Computed values

At the r²SCAN+U+rVV10 level, monoclinic FeIn2Cl8 in C2/m, monoclinic shows an electron density of states mass of 0.71 m_e, an effective density of conduction states at 300 K of 1.5e+19 per cm³, a distance to the next conduction band of its spin of 0.44 eV, a hole density of states mass of 21 m_e, an effective density of valence states at 300 K of 2.4e+21 per cm³ and a distance to the next valence band of its spin of 0.36 eV. At the r²SCAN+rVV10 level, trigonal Rb3ICl2 in P-3m1, trigonal shows an electron density of states mass of 0.41 m_e, an effective density of conduction states at 300 K of 6.5e+18 per cm³, a distance to the next conduction band of 1.40 eV, a hole mass of 3.3 m_e, a hole density of states mass of 6.1 m_e and an effective density of valence states at 300 K of 3.8e+20 per cm³. According to r2SCAN, monoclinic SrPd2F8 in C2/m, monoclinic has an electron density of states mass of 13 m_e, an effective density of conduction states at 300 K of 1.2e+21 per cm³, a distance to the next conduction band of its spin of 0.01 eV, a hole mass of 2.5 m_e, a hole density of states mass of 12 m_e and an effective density of valence states at 300 K of 1e+21 per cm³. At the r2SCAN level, rhombohedral Ba2Cu2PtO6 in R-3m, rhombohedral shows an electron density of states mass of 4.7 m_e, an effective density of conduction states at 300 K of 2.6e+20 per cm³, a distance to the next conduction band of its spin of 0.14 eV, a hole mass of 5.9 m_e, a hole density of states mass of 9.3 m_e and an effective density of valence states at 300 K of 7.1e+20 per cm³. At the r²SCAN+rVV10 level, monoclinic Na2CeGeSe4 in P2/m, monoclinic shows an electron density of states mass of 26 m_e, an effective density of conduction states at 300 K of 3.4e+21 per cm³, a distance to the next conduction band of 0.00 eV, a hole mass of 1.0 m_e, a hole density of states mass of 4.2 m_e and an effective density of valence states at 300 K of 2.2e+20 per cm³. At the r²SCAN+rVV10 level, orthorhombic Na2SrHgSb2 in Pmc2_1, orthorhombic shows an electron density of states mass of 0.065 m_e, an effective density of conduction states at 300 K of 4.2e+17 per cm³, a distance to the next conduction band of 0.34 eV, a hole mass of 0.32 m_e, a hole density of states mass of 0.93 m_e and an effective density of valence states at 300 K of 2.3e+19 per cm³. According to r2SCAN, orthorhombic HoAgSe2 in P2_12_12_1, orthorhombic has an electron density of states mass of 1.6 m_e, an effective density of conduction states at 300 K of 4.9e+19 per cm³, a distance to the next conduction band of 0.00 eV, a hole mass of 0.60 m_e, a hole density of states mass of 0.60 m_e and an effective density of valence states at 300 K of 1.2e+19 per cm³. At the r²SCAN+rVV10 level, monoclinic (H3O)ClO4 in P2_1/c, monoclinic shows an electron density of states mass of 0.60 m_e, an effective density of conduction states at 300 K of 1.2e+19 per cm³, a distance to the next conduction band of 0.98 eV, a hole mass of 13 m_e, a hole density of states mass of 19 m_e and an effective density of valence states at 300 K of 2e+21 per cm³. According to r2SCAN, CaTiO3 in R-3 has an electron density of states mass of 11 m_e, an effective density of conduction states at 300 K of 8.6e+20 per cm³, a distance to the next conduction band of 0.06 eV, a hole mass of 3.0 m_e, a hole density of states mass of 13 m_e and an effective density of valence states at 300 K of 1.2e+21 per cm³. According to r²SCAN+rVV10, BaAs in C2/m has an electron density of states mass of 1.3 m_e, an effective density of conduction states at 300 K of 3.8e+19 per cm³, a distance to the next conduction band of 0.31 eV, a hole mass of 0.28 m_e, a hole density of states mass of 0.36 m_e and an effective density of valence states at 300 K of 5.4e+18 per cm³. According to r²SCAN+rVV10, tetragonal Rb3HgCl5 in I4/mcm, tetragonal has an electron density of states mass of 0.79 m_e, an effective density of conduction states at 300 K of 1.8e+19 per cm³, a distance to the next conduction band of 0.58 eV, a hole mass of 12 m_e, a hole density of states mass of 9.5 m_e and an effective density of valence states at 300 K of 7.4e+20 per cm³. At the r²SCAN+rVV10 level, monoclinic Tl3TmBi2Se6 in C2/m, monoclinic shows an electron density of states mass of 0.38 m_e, an effective density of conduction states at 300 K of 6e+18 per cm³, a distance to the next conduction band of 0.80 eV, a hole mass of 0.76 m_e, a hole density of states mass of 0.99 m_e and an effective density of valence states at 300 K of 2.5e+19 per cm³. According to r2SCAN, trigonal Cs3AcAs2O6 in P-3m1, trigonal has an electron density of states mass of 4.1 m_e, an effective density of conduction states at 300 K of 2.1e+20 per cm³, a distance to the next conduction band of 0.00 eV, a hole mass of 1.6 m_e, a hole density of states mass of 3.5 m_e and an effective density of valence states at 300 K of 1.7e+20 per cm³. At the r2SCAN level, triclinic Ac2MnNpO8 in P-1, triclinic shows an electron density of states mass of 21 m_e, an effective density of conduction states at 300 K of 2.4e+21 per cm³, a distance to the next conduction band of its spin of 0.02 eV, a hole mass of 8.4 m_e, a hole density of states mass of 8.7 m_e and an effective density of valence states at 300 K of 6.5e+20 per cm³. At the r2SCAN level, cubic Ra2HfSnO6 in Fm-3m, cubic shows an electron density of states mass of 0.35 m_e, an effective density of conduction states at 300 K of 5.1e+18 per cm³, a distance to the next conduction band of 1.18 eV, a hole mass of 2.3 m_e, a hole density of states mass of 9.8 m_e and an effective density of valence states at 300 K of 7.7e+20 per cm³. According to r²SCAN+U, YCr(PO4)2 in P-3m1 has an electron density of states mass of 11 m_e, an effective density of conduction states at 300 K of 9e+20 per cm³, a distance to the next conduction band of its spin of 0.04 eV, a hole mass of 6.8 m_e, a hole density of states mass of 12 m_e and an effective density of valence states at 300 K of 9.9e+20 per cm³. According to r²SCAN+rVV10, orthorhombic S in P2_12_12_1, orthorhombic has an electron density of states mass of 1.0 m_e, an effective density of conduction states at 300 K of 2.7e+19 per cm³, a distance to the next conduction band of 0.15 eV, a hole mass of 2.0 m_e, a hole density of states mass of 3.4 m_e and an effective density of valence states at 300 K of 1.6e+20 per cm³. At the r²SCAN+rVV10 level, hexagonal BiTeI in P6_3mc, hexagonal shows an electron density of states mass of 0.42 m_e, an effective density of conduction states at 300 K of 6.9e+18 per cm³, a distance to the next conduction band of 0.15 eV, a hole mass of 0.89 m_e, a hole density of states mass of 1.9 m_e and an effective density of valence states at 300 K of 6.6e+19 per cm³. According to r²SCAN+rVV10, tetragonal NaLaSe4 in P4/nbm, tetragonal has an electron density of states mass of 3.5 m_e, an effective density of conduction states at 300 K of 1.7e+20 per cm³, a distance to the next conduction band of 0.15 eV, a hole mass of 0.54 m_e, a hole density of states mass of 0.95 m_e and an effective density of valence states at 300 K of 2.3e+19 per cm³. According to r²SCAN+U, monoclinic Sr2MnHfO6 in C2/m, monoclinic has an electron density of states mass of 2.3 m_e, an effective density of conduction states at 300 K of 8.7e+19 per cm³, a distance to the next conduction band of its spin of 0.01 eV, a hole mass of 2.1 m_e, a hole density of states mass of 5.3 m_e and an effective density of valence states at 300 K of 3e+20 per cm³. According to r²SCAN+rVV10, triclinic RbRuBrCl6 in P1, triclinic has an electron density of states mass of 7.9 m_e, an effective density of conduction states at 300 K of 5.6e+20 per cm³, a distance to the next conduction band of its spin of 0.01 eV, a hole mass of 2.1 m_e, a hole density of states mass of 3.4 m_e and an effective density of valence states at 300 K of 1.6e+20 per cm³. According to r²SCAN+rVV10, monoclinic C7H6FNO4 in C2/c, monoclinic has an electron density of states mass of 5.9 m_e, an effective density of conduction states at 300 K of 3.6e+20 per cm³, a distance to the next conduction band of 0.06 eV, a hole mass of 13 m_e, a hole density of states mass of 10 m_e and an effective density of valence states at 300 K of 8.2e+20 per cm³. At the r2SCAN level, monoclinic Sr2CePuO6 in P2_1/c, monoclinic shows an electron density of states mass of 34 m_e, an effective density of conduction states at 300 K of 5.1e+21 per cm³, a distance to the next conduction band of its spin of 0.00 eV, a distance to the conduction bottom of the other spin of 0.04 eV, a hole mass of 15 m_e and a hole density of states mass of 7.1 m_e. According to r²SCAN+rVV10, rhombohedral KTl2SbCl6 in R3, rhombohedral has an electron density of states mass of 1.4 m_e, an effective density of conduction states at 300 K of 4.2e+19 per cm³, a distance to the next conduction band of 0.74 eV, a hole mass of 5.3 m_e, a hole density of states mass of 4.5 m_e and an effective density of valence states at 300 K of 2.4e+20 per cm³.